YMn6As4 (P-6m2) was studied in DFT (r2SCAN), where its energy of formation equals -0.57 eV/atom.
Within DFT (r2SCAN), ZrInNiS$_3$ (P2$_1$/m, #11) is found to have an energy of formation of -1.08 eV/atom.
FeVB$_4$ (P6/mmm, #191) was studied in DFT (r2SCAN), where its energy of formation equals -0.38 eV/atom.
InPd$_2$Np$_2$ (P4/mbm, #127) was studied in DFT (r2SCAN), where its energy of formation equals -0.68 eV/atom.
Zn$_2$La$_6$N (P2$_1$/c, #14) was studied in DFT (r2SCAN), where its energy of formation equals -0.47 eV/atom.
Within r2SCAN+U+rVV10, Mn(H2SO4)2(HSO4)2 (#14) is found to have an energy of formation of -1.40 eV/atom.
Within DFT (r2SCAN), Rh$_3$LaBP (Cmcm, #63) is found to have an energy of formation of -0.89 eV/atom.
Within DFT (r2SCAN), In$_2$CdF$_8$ (C2/m, #12) is found to have an energy of formation of -2.68 eV/atom.
Within r2SCAN+U, WRbCsF$_6$ (P$\bar{3}$1c, #163) is found to have an energy of formation of -2.93 eV/atom.
La2GaBi4 (P-4m2) was studied in r2SCAN+rVV10, where its energy of formation equals -0.74 eV/atom.
Within DFT (r2SCAN), GaPd$_2$Sr (R$\bar{3}$m, #166) is found to have an energy of formation of -0.76 eV/atom.
C$_{14}$H$_{17}$N$_3$O$_4$ (P$\bar{1}$, #2) was studied in r2SCAN+rVV10, where its energy of formation equals -0.28 eV/atom.